Calculated properties

amorphous Al$_{0.93}$Hf$_{0.07}$O$_{1.19}$N$_{0.23}$ by r2SCAN (remark: a learned potential made the glass) → static dielectric constant 9.91
a-Hf24.6Ga10.5O64.9 by r2SCAN (remark: a learned potential made the glass) → static dielectric constant 17.2
a-Si27.6B5.2Al1.7O65.5 by r2SCAN (remark: a learned potential made the glass) → static dielectric constant 3.77
a-Hf26.1Mg12.9O53.1N7.9 by r2SCAN (remark: a learned potential made the glass) → static dielectric constant 17.8
a-Hf24Y13.5O51.3N11.3 by r2SCAN (remark: a learned potential made the glass) → static dielectric constant 20.6
a-Si:H (43 at.% H, density 1.769 g/cm³) by r2SCAN (remark: a learned potential made the glass) → static dielectric constant 8.15
a-Si41.4O10N48.6 by r2SCAN (remark: a learned potential made the glass) → static dielectric constant 7.66
a-Ta10.9Hf9.4Si9Nb1.9O68.8 by r2SCAN (remark: a learned potential made the glass) → static dielectric constant 12.8
a-(Zr0.91Si0.09)O2 by r2SCAN (remark: a learned potential made the glass) → static dielectric constant 20.6
a-Zn14.5Ti1.9Te21.8O61.8 by r2SCAN (remark: a learned potential made the glass) → static dielectric constant 16.7
a-Ga21.3Mg12.8In8.5O57.4 by r2SCAN (remark: a learned potential made the glass) → static dielectric constant 12.4
a-Zn33.9Si10.7O55.4 by r2SCAN (remark: a learned potential made the glass) → static dielectric constant 10.2